{"compound": "Nb5Sb2Te2", "space_group": "C2/m", "method": "PBEsol, Reuss's bound at 300 K", "Reuss bulk modulus at 300 K by PBEsol [GPa]": 100.4}
{"compound": "K2HgSnTe4", "space_group": "I-42m", "method": "r2SCAN+rVV10", "calculated Kane energy of the transition across the least direct gap [eV]": 0.66}
{"compound": "CaAu2", "space_group": "Imma", "method": "r2SCAN+rVV10", "width of the hyperbolic range of photon energy [eV]": 0.00, "chroma C*": 7, "lightness L*": 79, "redness a*": -7, "yellowness b*": 2, "least plasma energy over polarisations [eV]": 4.66}
{"compound": "LiPtH2", "space_group": "P4/mmm", "method": "DFT-PBEsol", "net moment [μB per atom]": 0.0}
{"compound": "Be(OH)F", "space_group": "Cc", "method": "DFT-PBEsol", "density [g/cm³]": 2.15}
{"compound": "LiScSe2", "space_group": "R-3m", "method": "G₀W₀@r2SCAN (with r2SCAN's spin-orbit coupling added)", "calculated least direct gap by G0W0 with spin-orbit coupling [eV]": 3.42, "calculated excess of the least direct gap over the band gap by G0W0 with spin-orbit coupling [eV]": 0.96}
{"compound": "vanadium dioxyfluoride (VO2F)", "space_group": "Cc", "method": "DFT-r2SCAN", "volume [Å³ per atom]": 12}
{"compound": "ZrRu2Si2", "space_group": "I4/mmm", "method": "DFT-r2SCAN", "energy of formation [eV per atom]": -0.8}